At the LAK level, a Zr atom occupying a La lattice site in tetragonal LaPd2Ge2 (space group I4/mmm) (site fraction 1/5) (remark: doubtful: it includes the strain energy of another functional's geometry) shows a substitution energy of 1.83 eV.

At the MACE-MPA-0 (machine-learned potential) level, the (001) facet of jervisite (NaScSi2O6) (10.3 Å thick film) shows a surface energy of 1.24 J/m².

At the PET-MAD-S 1.6+D3(BJ) (machine-learned potential) level, orthorhombic ordered CdSe0.8Te0.2 (space group F222) shows a volume of 29.5 Å³ per atom.

According to r²SCAN+D3(BJ), orthorhombic Zn5S2Se2Te(100) surface (space group Imm2) (6.0 Å thick film) has an electron affinity of 3.58 eV.

At the LAK level, B1 lithium chloride(110) surface (3.6 Å thick film) shows an ionization potential of 7.49 eV.

According to DFT (PBEsol), monoclinic ordered Ta0.5Nb0.5P(010) surface (space group Cm) (6.6 Å thick film) has a work function of 4.81 eV.

According to DFT (PBE), Pb6S5Se (space group P-3m1) has a volume of 27.5 Å³ per atom.

At the DFT (PBEsol) level, tetragonal Si2GeC (space group P-4m2) shows a density of 3.891 g/cm³, a mean distance to the nearest neighbour of 2.066 Å, a mean distance from C to its 4 nearest neighbours of 1.981 Å and a mean distance from Ge to its 4 nearest neighbours of 2.320 Å.

According to DFT (PBEsol), a neutral Cd vacancy in rhombohedral cadmium hafnate (space group R3c) (supercell of 70 atoms) has a mean outward shift of the defect site's first shell of neighbours of 0.174 Å and a largest shift of a host atom of 0.182 Å.

At the MACE-MPA-0 (machine-learned potential) level, orthorhombic BaSrPt2Sb6 (space group Amm2) shows a formation energy of -0.54 eV per atom.

At the SCAN level, monoclinic Na2H8AsPO10 (space group Pm) shows a mean electron effective mass of 0.67 electron masses.

According to HSE06 hybrid DFT, an As atom occupying a P lattice site in orthorhombic HfPN3 (space group Amm2) (site fraction 1/6) has a calculated widest gap near the Fermi level of 1.923 eV and a calculated gap between filled and empty levels of 1.923 eV.

At the DFT (PBEsol) level, a sheet of Na2ReIBr5 shows a net magnetic moment of 0.33 μB per atom.

According to MACE-MPA-0 (machine-learned potential), a neutral Ge-on-Si antisite (site 2 of 2) in trigonal ordered Ge0.75Si0.25 (space group P3m1) (32-atom supercell, Si-rich conditions) has a formation energy of -0.11 eV.

At the DFT-LDA level, rhombohedral Y4AgHg2In(11-20) surface (space group R-3m) (10.3 Å thick film) (remark: doubtful: it includes the strain energy of another functional's geometry) shows a surface energy of 1.32 J/m².

According to DFT (PBEsol), a sheet of In2Sb2Te5Se (remark: doubtful) has an electron affinity of 4.95 eV.

At the DFT (PBE) level, a neutral Ga-on-Te antisite in Ga2S2Te (space group I41md) (30-atom cell) shows a net spin moment of the cell of 1.002 μB and a largest spin moment on one atom of 0.239 μB.

According to r2SCAN meta-GGA, a neutral C vacancy (next to 2 Hf and 4 Ti) in tetragonal TiHfCN (space group I-4m2) (supercell of 32 atoms) has a density of states within about 0.4 eV of the Fermi level of 0.296 states/eV per atom.

According to DFT (PBEsol), rhombohedral BiAlO3 (space group R3c) has a lattice constant a of 5.362 Å, a lattice constant c of 13.25 Å, a density of 8.575 g/cm³, a mean distance to the nearest neighbour of 1.974 Å and a mean distance from Bi to its 6 nearest neighbours of 2.407 Å. As measured, it has a = 5.375, c = 13.393 Å (trigonal) and a density of 8.201 g/cm³ (perovskite, from unit-cell volume).

At the revPBE+D3 level, a sheet of rhombohedral ordered InTe0.5Se0.5 (space group R3m) (layer count 1) (remark: doubtful) shows an ionization potential of 5.06 eV.

At the DFT (PBE) level, trigonal iridium ditelluride shows a density of states within about 0.2 eV of the Fermi level of 0.613 states/eV per atom and a mean Fermi velocity of 5.310 10⁵ m/s.

According to WC, a Ga atom occupying a Mn lattice site in rhombohedral manganese(II) selenide (space group R-3m) (site fraction 1/14) has a calculated gap between filled and empty levels of 0.087 eV.

At the DFT-LDA level, a sheet of monoclinic bismuth tribromide (space group C2/m) (2L) shows a calculated band gap of 2.69 eV.

At the WC level, tetragonal ordered InP0.6As0.4(100) surface (space group I-4m2) (6.4 Å thick film) shows an ionization potential of 4.95 eV.